DFT results

1. Ga$_{5}$As$_{3}$Se$_{3}$ [Pmm2, #25]: DFT-r2SCAN θ$_{D}$^el 282.0 K
2. Ca$_{2}$WSeO$_{8}$ [P2/c, #13]: PET-OMat-S (machine-learned potential) θ$_{D}$^el 340.2 K
3. WRu$_{2}$Si [P4/mmm, #123]: DFT-PBEsol θ$_{D}$^el 481.9 K
4. K2Ag2ZrTe4 [C222]: DFT-r2SCAN θ$_{D}$^el 128.5 K
5. TaNbSn [I4mm]: DFT-PBEsol θ$_{D}$^el 344.7 K
6. BaCaCoNaN [Imma]: SevenNet-0 (machine-learned potential) θ$_{D}$^el 252.9 K
7. Mg$_{2}$AlGa$_{3}$O$_{8}$ [R$\bar{3}$m, #166]: DFT-HSE06 θ$_{D}$^el 666.1 K
8. AuCu$_{3}$In [Imma, #74]: DFT-PBEsol θ$_{D}$^el 262.7 K
9. In$_{4}$AlP$_{3}$As$_{2}$ [Imm2, #44]: MACE-MPA-0 (machine-learned potential) θ$_{D}$^el 276.0 K
10. Ca$_{4}$N$_{2}$ClI [R$\bar{3}$m, #166]: DFT-PBEsol θ$_{D}$^el 398.4 K
11. LaNiRuGe2 [F222]: DFT-r2SCAN θ$_{D}$^el 358.7 K
12. SrPtAl3 [Fmm2]: DFT-r2SCAN θ$_{D}$^el 320.9 K
13. Lu6IrO12 [R-3]: DFT-r2SCAN θ$_{D}$^el 391.0 K
14. alpha-PbO2-type germanium oxide [Pbcn, #60]: HISS θ$_{D}$^el 799.1 K; vs experiment: GeO2 (rutile, P42/mnm): Debye temperature = 773.3 K (293 K, from elastic constants, Hill average of single-crystal elastic constants, ultrasonic pulse)
15. Y2SeSTe [Imm2]: DFT-r2SCAN θ$_{D}$^el 246.7 K
16. IrPdSi$_{2}$ [Pmc2$_{1}$, #26]: DFT-PBEsol θ$_{D}$^el 404.5 K
17. TaVGe [Imma, #74]: DFT-PBEsol θ$_{D}$^el 387.2 K
18. Mg$_{4}$Se$_{3}$S [P$\bar{4}$3m, #215]: PET-OMat-S (machine-learned potential) θ$_{D}$^el 264.2 K
19. Ta8Co3NiAl12 [R-3m]: MACE-MPA-0 (machine-learned potential) θ$_{D}$^el 450.5 K
20. SrNiSnPb$_{2}$ [I4mm, #107]: PET-OMat-S (machine-learned potential) θ$_{D}$^el 140.5 K
21. TaWSiC$_{3}$ [Cm, #8]: DFT-r2SCAN θ$_{D}$^el 466.2 K
22. PbSn$_{5}$Se$_{5}$S [Cm, #8]: PET-MAD-S 1.6 (machine-learned potential) θ$_{D}$^el 181.7 K
23. AuSn$_{2}$Sb [R$\bar{3}$m, #166]: DFT-PBEsol θ$_{D}$^el 177.7 K
24. Mg$_{3}$Ni$_{2}$PdGa$_{3}$ [P$\bar{6}$, #174]: SevenNet-0 (machine-learned potential) (remark: doubtful: it relaxed to a cell whose proportions differ from the given one's by over 8%) θ$_{D}$^el 233.7 K